Simulation summary

single Mo adatom on one layer of pseudomorphic Pd on Cu(100) by r²SCAN+rVV10 (remark: the adatom is metastable, as it's lower once it enters or rearranges the surface; the adatom is partly embedded, or the surface buckles under it; probably depends on the cell's size; functionals disagree on its spin; the added element's arrangement is assumed) → energy change on exchange with a surface atom -1.096 eV
α-cristobalite SiO2(101) surface with 4.9 single silanol groups per nm², C atom (in C9H17HfN2; bonded to H, 2 C and Hf; one of 5 alike) of the adsorbed product of the step O-H* + HfCp(NMe2)3 → O-Hf(C5H5)(NMe2)2* + HNMe2, coverage 0.61 per nm² by PBEsol ΔSCF on r²SCAN+rVV10 geometries (remark: its lab check passed, but had no case like this; the product may have lower forms) → core-level C 1s binding energy (from the vacuum level of the adsorbate-free surface, calibrated to one measured line) 290.28 eV
amorphous gallium zinc oxide with an atomic Ga:Zn ratio of 1:5, O atom (bonded to 2 Ga and 1 Zn; 3.69 Å from the defect) at an O vacancy holding two H (charge +2; as one H on metal and a hydroxyl; the missing O was bonded to 4 Zn; nearest metals Zn at 2.1 Å, Zn at 2.2 Å, Zn at 2.3 Å, Zn at 2.8 Å and Zn at 3.7 Å) by r²SCAN (remark: not checked against measurements; a learned potential made the glass; without the cell's charged background, about 0.2 eV higher per unit of positive charge; with the core hole its sign may differ) → initial-state O 1s binding-energy shift (relative to its element's mean in the defect-free film) 0.27 eV, initial-state O 1s binding-energy shift (relative to the same atom without the defect) 0.05 eV
SiBr4 on Si(100)-(2×1) with each dimer atom capped by a single H, coverage 0.85 per nm², intact by HSE06-D3//r²SCAN+rVV10 (remark: not checked against measurements) → adsorption energy (negative if bound) -0.58 eV
reaction Al(N(CH3)2)(EtCp)* → Al(EtCp)* + N(CH3)2* on Al/Ir-terminated IrAl(110) by RPBE//rev-vdW-DF2 (remark: this method puts whole depositions too far uphill) → reaction energy (each species adsorbed separately) 0.01 eV
Rh(Me-amd)(CO)2-based thermal ALD of rhodium on rhodium (111) with Si2H6 as the second reactant, doses: 10 Pa for 2 s then 100 Pa for 10 s, with 5 s purges, Me-amd: N,N'-dimethylacetamidinate by a mean-field microkinetic model on rev-vdW-DF2 (worse than guessing on published processes) (remark: this model missed its lab check; the model has no sink for the precursor's carbon, so any that stays limits growth; no growth of Rh, with solid Rh3Si4 favoured; that may be false, as this functional puts deposition too far uphill) → net Rh growth per cycle (100 °C) 0.00 atoms/nm², net Rh growth per cycle (200 °C) 0.014 atoms/nm²
gas-phase dissociative ionization e⁻ + Ir(iPr-amd)(CO) → Ir(CO) + iPr-amd⁺ (rearranged) + 2 e⁻, iPr-amd: N,N'-diisopropylacetamidinato by B2GP-PLYP-D3(BJ)//ωB97X-D3(BJ) (remark: not checked against measurements) → thermochemical threshold energy at 0 K 9.34 eV
N1 Ta1 [P-6m2, #187], WC-type structure, under a constant hydrostatic tension of 2 GPa, in tension along [0001], other stresses relaxed, stress and strain counted from the hydrostatic state by RPBE (remark: past the first instability in r2SCAN) → true tensile stress (at 17.5% tensile strain) 83.1 GPa, true tensile stress (at 20% tensile strain) 89.3 GPa, true tensile stress (at 22.5% tensile strain) 94.3 GPa, true tensile stress (at 25% tensile strain) 98.0 GPa, true tensile stress (at 27.5% tensile strain) 100.7 GPa, true tensile stress (at 30% tensile strain) 102.1 GPa
rock salt MgO, As on the O site, charge +1, 2 unpaired electrons by GGA-PBEsol → distance from As to Mg (the 6 nearest Mg) 2.33 Å, stretching force constant between As and Mg (the 6 nearest Mg) 9.6 eV/Å²
bare Ru(0001), reaction Ta(NMe2)5 → Ta(NMe2)4* + NMe2* (Ta(NMe2)5 = pentakis(dimethylamido)tantalum) at a full inhibitor layer of acetic acid (bound by AcOH → C2H3O2* + ½ H2; 7.6 per nm²), 1.57 nm² cell by rev-vdW-DF2//r²SCAN+rVV10 (remark: not checked against measurements; a surface atom is drawn up, over an unknown barrier; its electronic state is in doubt; the top may be a constrained point on the way into the layer) → transition-state energy (relative to the separated reactants) 5.39 eV, shift of the transition-state energy by the inhibitor (inhibited less uninhibited surface, each at its best site) 6.99 eV
anatase TiO2 with 2 Ce for Ti in 8 formula units, one quasi-random cell, stress-free, space group P-1 by r²SCAN+rVV10 (remark: not checked against measurements; the anatase cell is partly reconstructed) → effective coordination number of Ce 6.4, largest displacement of Ce from its ideal site 0.73 Å, largest displacement of O from its ideal site 1.24 Å
hexafluoroacetylacetone (enol) adsorbed on β-Si3N4(0001) with 6.0 NH2 and 6.0 NH per nm², coverage 0.67 per nm², intact by ωB97M-V//r²SCAN+rVV10 (remark: not checked against measurements; at best metastable, as a reacted form is lower in r2SCAN+rVV10) → adsorption energy (negative if bound) -0.63 eV